LDA gives yttrium tantalate in Cmmm a harmonic average of the effective mass of holes over crystal directions of 2.282 mₑ. PW91 predicts that B2NP in P-4m2 has a harmonic average of the effective mass of holes over crystal directions of 0.285 mₑ. PBEsol gives zinc-blende gallium(III) phosphide in F-43m a harmonic average of the effective mass of holes over crystal directions of 0.207 mₑ. Measurements on GaP (F-43m) find a hole mass of 0.67 m_e (sphalerite). LDA gives Al4As3Sb in R3m (+1.2% (10-10) biaxial strain) a harmonic average of the effective mass of holes over crystal directions of 0.232 mₑ. mBJ predicts that SbPbAsO6 in P312 has a harmonic average of the effective mass of holes over crystal directions of 0.727 mₑ. mBJ predicts that InGa2AlO6 in Cm has a harmonic average of the effective mass of holes over crystal directions of 3.617 mₑ. r2SCAN predicts that pre-perovskite PTO in I4/m (-1.5% (110) biaxial strain) has a harmonic average of the effective mass of holes over crystal directions of 1.250 mₑ. r²SCAN+D3(BJ)-ATM gives NbSe2Br2 in C2/m (+3.6% biaxial strain in the (001) plane, other dimensions held) (remark: doubtful) a harmonic average of the effective mass of holes over crystal directions of 1.644 mₑ. PBE predicts that Al6N5P in Cm (remark: doubtful) has a harmonic average of the effective mass of holes over crystal directions of 0.414 mₑ. SCAN gives In4YAl3N8 in Cm (remark: doubtful) a harmonic average of the effective mass of holes over crystal directions of 0.555 mₑ. PBEsol predicts that α-Zr2N2S (-2.4% (11-20) biaxial strain) has a harmonic average of the effective mass of holes over crystal directions of 0.408 mₑ, a strain energy per atom of 14.40 meV per atom and an average in-plane stress (tensile positive) of -6.693 GPa. PBE+D2 predicts that zirconium(IV) chloride in P2/c (P = 6 GPa) (remark: doubtful) has a harmonic average of the effective mass of holes over crystal directions of 1.199 mₑ. PBEsol predicts that PZT 50/50 in P4/mmm has a harmonic average of the effective mass of holes over crystal directions of 0.431 mₑ. PBEsol gives YScInN3 in P3m1 (-3% [0001] uniaxial strain) a harmonic average of the effective mass of holes over crystal directions of 0.584 mₑ, a strain energy per atom of 10.89 meV per atom and a uniaxial stress (+ tensile, − compressive) of -8.875 GPa. revPBE predicts that ScGaAl2N4 in Pm (+3% (010) biaxial strain) (remark: doubtful) has a harmonic average of the effective mass of holes over crystal directions of 1.344 mₑ. TPSS predicts that cubic rubidium cadmium trifluoride in Pm-3m (shear strain of +1.5% between the [001] and [110] directions) (remark: doubtful) has a harmonic average of the effective mass of holes over crystal directions of 1.038 mₑ. AM05 gives ScCdInO4 in R3m (remark: doubtful) a harmonic average of the effective mass of holes over crystal directions of 2.325 mₑ. r2SCAN gives Zr3HfO8 in P4/mmm (P = 1.5 GPa) a harmonic average of the effective mass of holes over crystal directions of 0.718 mₑ. PBE predicts that Zn6CN2Te in Pmn21 has a harmonic average of the effective mass of holes over crystal directions of 0.348 mₑ. RPBE predicts that Sr2TiSnO6 in P4mm (+1.5% biaxial strain in the (001) plane) (remark: doubtful) has a harmonic average of the effective mass of holes over crystal directions of 1.109 mₑ. PBEsol predicts that GaAl3O6 in Cm has a harmonic average of the effective mass of holes over crystal directions of 3.464 mₑ. LAK predicts that TiZrO4 in R-3m (P = 3 GPa) has a harmonic average of the effective mass of holes over crystal directions of 0.660 mₑ. PBE predicts that disilicon dinitride oxide in Cmc21 (+1.5% (010) biaxial strain) has a harmonic average of the effective mass of holes over crystal directions of 2.084 mₑ and an average in-plane stress (tensile positive) of 5.042 GPa. PBEsol predicts that MgPbZnS3 in P3m1 has a harmonic average of the effective mass of holes over crystal directions of 0.381 mₑ. PBEsol predicts that NaCuO in P4/mmm (remark: doubtful) has a harmonic average of the effective mass of holes over crystal directions of 1.861 mₑ. PBEsol predicts that NaNbSe2 in P63/mmc (-1.2% (0001) biaxial strain) (remark: doubtful) has a harmonic average of the effective mass of holes over crystal directions of 0.805 mₑ. LDA predicts that Mo2SeTe3 in P3m1 (+1.2% (0001) biaxial strain) has a harmonic average of the effective mass of holes over crystal directions of 1.187 mₑ. PBEsol gives PbCaZr2O6 in P4/mmm (remark: doubtful) a harmonic average of the effective mass of holes over crystal directions of 1.831 mₑ. PBE predicts that Pb2HfTiO6 in Pmm2 (remark: doubtful) has a harmonic average of the effective mass of holes over crystal directions of 0.552 mₑ. GLLB-SC gives PbGe3Se4 in Pm a harmonic average of the effective mass of holes over crystal directions of 0.504 mₑ. r2SCAN predicts that GaAlP2 in R3m (keeping the GaAlAs2 lattice) has a harmonic average of the effective mass of holes over crystal directions of 0.243 mₑ, a shear modulus (VRH average) of 48.53 GPa, a polycrystalline Young's modulus (Hill) of 111.2 GPa, a c11 of 123.2 GPa and a c12 of 20.62 GPa. PBE predicts that calcite calcium carbonate (shear strain of +0.75% between the [1-100] and [0001] directions) (remark: doubtful) has a harmonic average of the effective mass of holes over crystal directions of 2.654 mₑ.